| formula | space group | functional | result |
|---|---|---|---|
| indium silver gold oxide InAg2AuO2 | P21/m | PBE | volumetric mass density 7.696 g/cc; mean nearest-neighbour distance 2.119 Å; lattice constant a 4.844 Å; cell length b 7.911 Å; c lattice constant 6.310 Å; angle between the a and c axes of the conventional cell 92.98 degrees |
| Hf2Zr3SiCN3 | Imm2 | PBEsol | volumetric mass density 8.963 g/cc; mean nearest-neighbour distance 2.275 Å; lattice constant a 3.275 Å; cell length b 4.769 Å; c lattice constant 16.91 Å; mean bond length at the C site for 6-fold coordination 2.313 Å |
| intermetallic MgAl | Pmma | PBEsol | volumetric mass density 2.255 g/cc; mean nearest-neighbour distance 2.933 Å; mean bond length at the Mg site for 12-fold coordination 2.995 Å; mean bond length at the Al site for 12-fold coordination 2.984 Å |
| ScSnGeSbSe2S3 | P3m1 | rVV10 | volumetric mass density 4.629 g/cc; mean nearest-neighbour distance 2.744 Å; lattice constant a 3.980 Å; c lattice constant 16.01 Å; mean bond length at the Se site for 3-fold coordination 2.834 Å; mean bond length at the S site for 3-fold coordination 2.707 Å |
| Mg2TiGeO6 | R3 | PBEsol | volumetric mass density 4.427 g/cc; mean nearest-neighbour distance 1.931 Å; lattice constant a 5.051 Å; c lattice constant 13.50 Å; mean bond length at the Ge site for 6-fold coordination 1.919 Å; mean bond length at the Ti site for 6-fold coordination 1.981 Å |
| Na4O12IBr3 | R3 | PBEsol | volumetric mass density 3.578 g/cc; mean nearest-neighbour distance 1.851 Å; lattice constant a 9.514 Å; c lattice constant 11.55 Å; mean bond length at the Br site for 3-fold coordination 1.684 Å; mean bond length at the I site for 3-fold coordination 1.824 Å |
| Ta2Se3S | P3m1 | PBE+D3(BJ) | volumetric mass density 8.565 g/cc; mean nearest-neighbour distance 2.553 Å; lattice constant a 3.410 Å; c lattice constant 12.15 Å; mean bond length at the Se site for 3-fold coordination 2.593 Å; mean bond length at the S site for 3-fold coordination 2.474 Å |
| Sr2CaMgC4O12 | Pm | r2SCAN | volumetric mass density 3.402 g/cc; mean nearest-neighbour distance 1.508 Å; lattice constant a 6.455 Å; cell length b 5.091 Å; c lattice constant 7.129 Å; angle between the a and c axes of the conventional cell 91.76 degrees |
| Ba2SrHf2TiO9 | Cmmm | PBE | volumetric mass density 7.151 g/cc; mean nearest-neighbour distance 2.191 Å; lattice constant a 5.833 Å; cell length b 17.48 Å; c lattice constant 4.150 Å; mean bond length at the Ti site for 6-fold coordination 2.012 Å |
| InGaSe2 | P1 | PBE+D3(BJ) | volumetric mass density 5.892 g/cc; mean nearest-neighbour distance 2.542 Å; mean bond length at the In site for 4-fold coordination 2.688 Å; mean bond length at the Ga site for 4-fold coordination 2.548 Å |
| hafnium niobium carbide Hf3Nb5C8 | Amm2 | r2SCAN | volumetric mass density 9.761 g/cc; mean nearest-neighbour distance 2.251 Å; lattice constant a 4.531 Å; cell length b 6.413 Å; c lattice constant 12.84 Å; mean bond length at the C site for 6-fold coordination 2.267 Å |
| CuCdHfSnO6 | R3 | PBEsol | volumetric mass density 7.847 g/cc; mean nearest-neighbour distance 2.065 Å; lattice constant a 5.410 Å; c lattice constant 14.25 Å; mean bond length at the Sn site for 6-fold coordination 2.089 Å; mean bond length at the Hf site for 6-fold coordination 2.094 Å |
| Pd2GeSi | Pmc21 | PBE | volumetric mass density 8.224 g/cc; mean nearest-neighbour distance 2.479 Å; lattice constant a 3.545 Å; cell length b 6.266 Å; c lattice constant 5.701 Å; mean bond length at the Pd site for 10-fold coordination 2.724 Å |
| In8SbPAs6 | Cm | r2SCAN | volumetric mass density 5.453 g/cc; mean nearest-neighbour distance 2.630 Å; lattice constant a 15.04 Å; cell length b 8.683 Å; c lattice constant 7.521 Å; angle between the a and c axes of the conventional cell 109.5 degrees |
| calcium scandium vanadium oxide Ca2ScVO6 | I4/m | PBE | volumetric mass density 3.861 g/cc; mean nearest-neighbour distance 2.015 Å; lattice constant a 5.444 Å; c lattice constant 7.894 Å; mean bond length at the Ca site for 12-fold coordination 2.762 Å |
| barium titanium tin oxide Ba4Ti3SnO12 | R3m | PBE | volumetric mass density 6.042 g/cc; mean nearest-neighbour distance 2.106 Å; lattice constant a 11.59 Å; c lattice constant 7.119 Å; mean bond length at the Ti site for 3-fold coordination 1.895 Å; mean bond length at the Sn site for 3-fold coordination 2.102 Å |